Computed values

compound  system  method  remark  C_Q(¹⁷O) [MHz]  quadrupolar asymmetry
amorphous InGaZnO4 with a low mass density of 4.75 g cm⁻³  O atom (bonded to 1 In, 1 Ga and 1 Zn; to 2 In and 1 Ga without the defect; 3.34 Å from the defect) at an O vacancy (charge 0; the missing O was bonded to 3 In and 1 Ga; nearest metals In at 1.6 Å, In at 2.2 Å, In at 2.5 Å, Ga at 2.6 Å and Zn at 3.4 Å)  r²SCAN  such values missed their lab check; a learned potential made the glass  4.42  0.85